Task: estimate the GGA-PBE result for rock-salt YAs in Fm-3m (-2.25% uniaxial strain along [001], other dimensions held).
Answer: lowest zone-center optical phonon frequency (negative if imaginary) 175.9 cm-1